Calculated properties

Calculations on 15R-SiC in R3m (+2.25% shear strain between [11-20] and [1-100]) with Tersoff (force field) yield an energy relative to the unstrained cell of 3.404 meV/atom and a shear stress of 4.801 GPa.
With SevenNet-0 (machine-learned potential), we obtain for Ba₂HfOS₃ in Immm (-0.5% biaxial strain parallel to (001)) an energy relative to the unstrained cell of 0.692 meV/atom and a mean in-plane stress, positive in tension of -0.916 GPa.
Calculations on Sr₂Pt₄AgSb₃ in P4̄m2 (uniaxially strained by -4.5% along [001], zero transverse strain) with PET-MAD-S 1.6 (machine-learned potential) yield an energy relative to the unstrained cell of 20.86 meV/atom and a uniaxial stress, positive in tension of -6.822 GPa.
Calculations on CaPdPO₆ in P312 (-1.2% biaxial strain parallel to (0001)) with r2SCAN+rVV10 yield an energy relative to the unstrained cell of 4.019 meV/atom and a mean in-plane stress, positive in tension of -4.462 GPa.